Simulation summary

At the r²SCAN level, an O atom (bonded to 1 In and 2 Ga at 1.83 to 2.22 Å) in amorphous InGaZnO4 of low density (5.53 g/cm³) (defect-free, quenched sample 1) (remark: such values missed their lab check; a learned potential made the glass) shows a ¹⁷O quadrupole coupling constant (C_Q) of 4.14 MHz and a quadrupolar asymmetry of 0.73.